Computed values

Formula, System, Functional, Remark, Result
amorphous Al2O3 with 7.2 OH/nm², "reaction C3H9OSi* + H* → C3H10OSi at a full inhibitor layer of (dimethylamino)trimethylsilane (bound by SiMe3(NMe2) + H* → SiC3H9* + C2H7N; 2.7 per nm²), 1.11 nm² cell", transition-state theory on ωB97M-V//r2SCAN+rVV10, r2SCAN+rVV10 missed its lab check on layers' densities and losses; one patch of a glass that a learned potential made; the slab has a lower form, Arrhenius activation energy of the forward reaction (250 °C) 0.52 eV; log10 of the rate constant of the forward reaction in s⁻¹ (250 °C) 7.9; log10 of the reverse rate constant in s⁻¹ (250 °C) 12.0; Arrhenius activation energy of desorption of the gaseous product (250 °C) 1.16 eV; log10 of the rate constant of desorption of the gaseous product in s⁻¹ (250 °C) 7.9
amorphous HfO2 with 6.7 OH per nm², "reaction C6H5S* + H* → PhSH at a full inhibitor layer of benzenethiol (bound by PhSH + OH* → C6H5S* + H2O; 4.2 per nm²), 1.19 nm² cell", transition-state theory on optB88-vdW//r2SCAN+rVV10, r2SCAN+rVV10 missed its lab check on layers' densities and losses; one patch of a glass that a learned potential made, Arrhenius activation energy of the forward reaction (250 °C) 0.37 eV; log10 of the rate constant of the forward reaction in s⁻¹ (250 °C) 9.4; log10 of the reverse rate constant in s⁻¹ (250 °C) 9.9; Arrhenius activation energy of desorption of the gaseous product (250 °C) 1.24 eV; log10 of the rate constant of desorption of the gaseous product in s⁻¹ (250 °C) 6.1
amorphous Si3N4 with surface densities of 4.3 NH2 and 4.3 NH per nm², "reaction CHO2* + H* → H2 + CO2* at a full inhibitor layer of HCOOH (bound by HCOOH + NH2* → CHO2* + NH3; 4.3 per nm²), 1.16 nm² cell", transition-state theory on ωB97M-V//r2SCAN+rVV10, r2SCAN+rVV10 missed its lab check on layers' densities and losses; its edge-sharing tetrahedra may be unusually reactive; one patch of a glass that a learned potential made; the slab has a lower form, Arrhenius activation energy of the forward reaction (250 °C) 3.74 eV; log10 of the rate constant of the forward reaction in s⁻¹ (250 °C) -22.5; log10 of the reverse rate constant in s⁻¹ (250 °C) 4.4
amorphous SiO2 with 4.1 OH/nm², "reaction C2F3O2* + H* → CF3COOH at a full inhibitor layer of CF3COOH (bound by CF3COOH + OH* → C2O2F3* + H2O; 3.4 per nm²), 1.45 nm² cell", transition-state theory on HSE06-D3(BJ)//r2SCAN+rVV10, r2SCAN+rVV10 missed its lab check on layers' densities and losses; a lower path may exist; one patch of a glass that a learned potential made; the products lie above the transition state; the slab has a lower form, Arrhenius activation energy of the forward reaction (250 °C) 0.59 eV; log10 of the rate constant of the forward reaction in s⁻¹ (250 °C) 6.5
bare (110) face of tungsten, "reaction CH3O3S* → CH3O2S* + O* at a full inhibitor layer of methanesulfonic acid (bound by MeSO3H → CH3SO3* + ½ H2; 6.1 per nm²), 1.48 nm² cell", transition-state theory on rev-vdW-DF2//r2SCAN+rVV10, r2SCAN+rVV10 missed its lab check on layers' densities and losses, Arrhenius activation energy of the forward reaction (250 °C) 1.14 eV; log10 of the rate constant of the forward reaction in s⁻¹ (250 °C) 2.7